First-principles data

BaAg2Ga3 (space group P6/mmm) was studied in rMGGAC, where its calculated band gap equals 0.00 eV.
Within r²SCAN, rocksaline MgWN2 (under biaxial strain of +2% in the (0001) plane, other dimensions fixed) is found to have a calculated band gap of 0.84 eV.
Nb3Cu5 (space group P4/mmm) was studied in r²SCAN, where its calculated band gap equals 0.00 eV.
FeIr2Zn (space group R-3m) (tetrahedral spin order) was studied in r²SCAN, where its calculated band gap equals 0.00 eV.
Within WC, Cd2Al (space group Immm) is found to have a calculated band gap of 0.00 eV.
Within PBEsol, La5ScAs6 (space group C2/m) (at the lattice parameters of La5ScSb6) is found to have a calculated band gap of 0.00 eV.
Ga2ScAlO6 (space group C2/m) was studied in HSE06, where its calculated band gap equals 3.61 eV.
Cr4Cu2CN (space group Pmm2) (+1.5% uniaxial strain along [001], other dimensions held) was studied in r²SCAN (remark: doubtful), where its calculated band gap equals 0.00 eV.
MnCo3Pd (space group Imm2) was studied in PBEsol+DMFT, where its calculated band gap equals 0.00 eV.
Within WC, Hf2CrSi6 (space group C222) is found to have a calculated band gap of 0.00 eV.
Within HSE06, CaSiF6 (space group R-3) (uniaxial [0001] strain of +2%, laterally clamped) is found to have a calculated band gap of 9.68 eV.
Co2Pt2Ni3 (space group C2/m) (+2.4% uniaxial strain along [010], other dimensions held) was studied in HSE06 (remark: doubtful: it relaxed to a cell whose proportions differ from the given one's by over 8%), where its calculated band gap equals 0.00 eV.
Within HSE06, MnCoLi2 (space group P4/mmm) is found to have a calculated band gap of 0.00 eV.
Pd5Bi (space group Cmme) (+2.25% [100] uniaxial strain) was studied in r²SCAN, where its calculated band gap equals 0.00 eV.
D022 VPt3 (-2% [001] uniaxial strain) was studied in PBEsol+DMFT, where its calculated band gap equals 0.00 eV.
Within B3LYP, S (space group Pnnm) is found to have a calculated band gap of 3.54 eV. Experiment gives S (Fddd) a band gap of 2.65 eV (direct).
Within LDA, MnTe2 (space group Pnnm) is found to have a calculated band gap of 0.00 eV.
Within PBEsol, Ba2Ag4Sn3P (space group P-4m2) ([110]–[001] shear strain: +1.5%) is found to have a calculated band gap of 0.00 eV.
Within PBEsol, SbGa3S4Te2 (space group Cm) is found to have a calculated band gap of 0.74 eV.
TlSe-type In0.5Ga0.5Se was studied in HSEsol+SOC, where its calculated band gap equals 0.00 eV.
Ti2VSi3 (space group Amm2) (+0.5% biaxial strain in the (010) plane) was studied in r²SCAN, where its calculated band gap equals 0.00 eV.
Within HSE06, Ag7Au (space group C2/m) is found to have a calculated band gap of 0.00 eV.
Within HISS+SOC, Sc3Ni4Zn2 (space group C2/m) is found to have a calculated band gap of 0.00 eV.
Within optB88-vdW, LiAlO2 (space group P6_3/mmc) (4 GPa) is found to have a calculated band gap of 4.30 eV.